Calculated properties

crystal  space group  case  theory  remark  result
In<sub>4</sub>Ga<sub>3</sub>Sb<sub>7</sub>  R3m  -  PET-OMat-S (machine-learned potential)  without LO-TO splitting  top zone-centre optical mode 200 cm^-1
LiH (lithium hydride)  Fm-3m  -  PBEsol  -  calculated energy band gap 2.73 eV
ZnSnPAs  Pmm2  +1% uniaxial strain along [010]  rev-vdW-DF2  without LO-TO splitting  top zone-centre optical mode 300 cm^-1
SrCrGa<sub>3</sub>  P2<sub>1</sub>/m  -  PBE  -  formation energy -0.17 eV atom⁻¹